C6H8N10O10 (No. 2)
functional: r2SCAN+rVV10 shifted to the HSE06 gap
threshold energy for direct absorption of 1 per micrometer: 3.41 eV
calculated blueshift of the absorption onset from the bandgap: 0.02 eV
threshold energy for direct absorption of 10 per micrometer: 3.48 eV
α_direct at λ = 589 nm: 0.00 per μm
theoretical maximum power conversion efficiency of a 0.5 μm thick solar cell from direct absorption: 1.7 %

C10H14MnO12 (No. 15)
functional: r2SCAN+U+rVV10 shifted to the HSE06 gap
threshold energy for direct absorption of 1 per micrometer: 3.96 eV
calculated blueshift of the absorption onset from the bandgap: 0.11 eV
threshold energy for direct absorption of 10 per micrometer: 4.60 eV
α_direct at λ = 589 nm: 0.00 per μm
theoretical maximum power conversion efficiency of a 0.5 μm thick solar cell from direct absorption: 0.1 %

CsSb(SO4)2 (P212121)
functional: r2SCAN shifted to the HSE06 gap
threshold energy for direct absorption of 1 per micrometer: 5.68 eV
calculated blueshift of the absorption onset from the bandgap: 0.02 eV
threshold energy for direct absorption of 10 per micrometer: 6.04 eV
α_direct at λ = 589 nm: 0.00 per μm
theoretical maximum power conversion efficiency of a 0.5 μm thick solar cell from direct absorption: 0.0 %

RbNaI2 (R-3m)
functional: r2SCAN shifted to the HSE06 gap + SOC
threshold energy for direct absorption of 1 per micrometer: 4.44 eV
calculated blueshift of the absorption onset from the bandgap: 0.02 eV
threshold energy for direct absorption of 10 per micrometer: 5.61 eV
α_direct at λ = 589 nm: 0.00 per μm
theoretical maximum power conversion efficiency of a 0.5 μm thick solar cell from direct absorption: 0.0 %

PaNa3O4 (No. 69)
functional: r2SCAN shifted to the HSE06 gap + SOC
threshold energy for direct absorption of 1 per micrometer: 5.19 eV
calculated blueshift of the absorption onset from the bandgap: 0.37 eV
threshold energy for direct absorption of 10 per micrometer: 6.22 eV
α_direct at λ = 589 nm: 0.00 per μm
theoretical maximum power conversion efficiency of a 0.5 μm thick solar cell from direct absorption: 0.0 %

Mn2KCs2Cl7 (No. 139)
functional: r2SCAN+U+rVV10 shifted to the HSE06 gap
threshold energy for direct absorption of 1 per micrometer: 5.61 eV
calculated blueshift of the absorption onset from the bandgap: 0.15 eV
threshold energy for direct absorption of 10 per micrometer: 5.75 eV
α_direct at λ = 589 nm: 0.00 per μm
theoretical maximum power conversion efficiency of a 0.5 μm thick solar cell from direct absorption: 0.0 %

AmSb3O9 (No. 63)
functional: r2SCAN shifted to the HSE06 gap
threshold energy for direct absorption of 1 per micrometer: 3.02 eV
calculated blueshift of the absorption onset from the bandgap: 0.02 eV
threshold energy for direct absorption of 10 per micrometer: 5.73 eV
α_direct at λ = 589 nm: 0.00 per μm
theoretical maximum power conversion efficiency of a 0.5 μm thick solar cell from direct absorption: 3.1 %

Y3Li4AsS8 (No. 166)
functional: r2SCAN shifted to the HSE06 gap
threshold energy for direct absorption of 1 per micrometer: 3.15 eV
calculated blueshift of the absorption onset from the bandgap: 0.52 eV
threshold energy for direct absorption of 10 per micrometer: 3.21 eV
α_direct at λ = 589 nm: 0.00 per μm
theoretical maximum power conversion efficiency of a 0.5 μm thick solar cell from direct absorption: 2.5 %

MgPdCm2O6 (No. 14)
functional: r2SCAN shifted to the HSE06 gap
threshold energy for direct absorption of 1 per micrometer: 3.29 eV
calculated blueshift of the absorption onset from the bandgap: 0.10 eV
threshold energy for direct absorption of 10 per micrometer: 3.48 eV
α_direct at λ = 589 nm: 0.00 per μm
theoretical maximum power conversion efficiency of a 0.5 μm thick solar cell from direct absorption: 2.3 %

C10H8F2O2 (P-1)
functional: r2SCAN+rVV10 shifted to the HSE06 gap
threshold energy for direct absorption of 1 per micrometer: 6.15 eV
calculated blueshift of the absorption onset from the bandgap: 0.03 eV
threshold energy for direct absorption of 10 per micrometer: 6.70 eV
α_direct at λ = 589 nm: 0.00 per μm
theoretical maximum power conversion efficiency of a 0.5 μm thick solar cell from direct absorption: 0.0 %

LaLiGeO4 (No. 60)
functional: r2SCAN shifted to the HSE06 gap
threshold energy for direct absorption of 1 per micrometer: 6.35 eV
calculated blueshift of the absorption onset from the bandgap: 0.13 eV
threshold energy for direct absorption of 10 per micrometer: 6.85 eV
α_direct at λ = 589 nm: 0.00 per μm
theoretical maximum power conversion efficiency of a 0.5 μm thick solar cell from direct absorption: 0.0 %

KPH4 (No. 63)
functional: r2SCAN shifted to the HSE06 gap
threshold energy for direct absorption of 1 per micrometer: 3.45 eV
calculated blueshift of the absorption onset from the bandgap: 0.31 eV
threshold energy for direct absorption of 10 per micrometer: 4.56 eV
α_direct at λ = 589 nm: 0.00 per μm
theoretical maximum power conversion efficiency of a 0.5 μm thick solar cell from direct absorption: 1.3 %